First-principles data

We ran SevenNet-l3i5 (machine-learned potential) on Fe2PtAu (P4/mmm) and found that its heat of formation is -0.11 eV per atom.
We ran SevenNet-0 (machine-learned potential) on Ca$_{2}$AgIn (Pmma, orthorhombic) and found that its polycrystalline shear modulus in the Voigt-Reuss-Hill approximation is 11.58 GPa, its polycrystalline Young's modulus (Hill) is 31.49 GPa, its Poisson's ratio ν$_{H}$ in the Hill approximation is 0.360, its polycrystalline longitudinal sound velocity is 3.394 km s⁻¹, its S-wave velocity of the polycrystalline material is 1.588 km s⁻¹ and its θ$_{D}$^el is 176.6 K.
When substitutional Fe on the Co site in NbCoSi (F$\bar{4}$3m, cubic) (site fraction 1/16) is calculated with HSE06 (remark: doubtful: the run may have ended in a false, metastable or unconverged electronic or spin state), the calculated max. energy gap near E$_{F}$ is 1.313 eV, the net magnetic moment of the simulation cell (spin only) is 0.263 μB and the largest local spin magnetic moment μ$_{spin}$ is 0.022 μB.
We ran PBEsol on ScMnSi (100) (P4/nmm, tetragonal) (9.4-Å-thick slab) and found that its surface formation energy is 2.13 J/m^2.